First-principles data

compound; space group; theory; remark; result
C15 LaNi2; Fd-3m; RPBE; −2.53 eV on another face; energy of oxygen adsorption with the revised Perdew–Burke–Ernzerhof (RPBE) functional -1.88 eV
LiMg2Ag2; I4/mmm; r2SCAN; -; bulk modulus K 52 GPa
triclinic sodium orthotitanate (Na4TiO4); No. 2; r2SCAN; -; mean atomic volume 14 Å³/atom
C3P4; P-43m; r²SCAN+rVV10; -; "volumetric mass density 3.61 g cm⁻³; energy of cohesion 4.88 eV per atom; DOS at E_F 0.087 per eV per atom"